DFT results

## indium gallium zinc oxide [#10], complex formed by a Li dopant on a Zn site and Zn on the Ga site, Ga and Zn ordered in rows, charge +1, spin 3/2, about C1 symmetry, nucleus: Li with 5 O at 1.91 to 2.31 Å, part of the defect, 1.97 Å from the atom with the most spin
DD-PBE0 on HSE06 geometries results
isotropic HFCC of ⁷Li: -2.21 MHz
axial component b of the ⁷Li hyperfine tensor (A∥ = A_iso + 2b): 1.05 MHz
quadrupole coupling constant χ(⁷Li): 0.13 MHz
integrated spin magnetization in the atom's Voronoi volume: -0.009 electrons

## beta-gallium sesquioxide [#12], complex formed by an Al dopant on a Ga site and a Li dopant on a Ga site, charge -1, spin 1/2, on the Ga site with 4 O at a mean 1.84 Å and the Ga site with 6 O at a mean 2.00 Å, about C1 symmetry, nucleus: Li with 4 O at 1.83 to 2.05 Å, part of the defect, 2.05 Å from the atom with the most spin
DFT-HSE06 results
isotropic HFCC of ⁷Li: -2.54 MHz
axial component b of the ⁷Li hyperfine tensor (A∥ = A_iso + 2b): 2.88 MHz
quadrupole coupling constant χ(⁷Li): -0.18 MHz
integrated spin magnetization in the atom's Voronoi volume: -0.001 electrons

## 2H-aluminium nitride, complex formed by a Li dopant on an Al site and a Li dopant on an Al site, charge -1, spin 1/2, about C1 symmetry, nucleus: Li with 3 N at 1.93 to 1.96 Å, part of the defect, 3.1 Å from the atom with the most spin
DFT-HSE06 results
remark: the ground state is unsure
isotropic HFCC of ⁷Li: -0.53 MHz
axial component b of the ⁷Li hyperfine tensor (A∥ = A_iso + 2b): 0.74 MHz
quadrupole coupling constant χ(⁷Li): -0.46 MHz
nuclear quadrupole coupling asymmetry η: 0.14
integrated spin magnetization in the atom's Voronoi volume: 0.004 electrons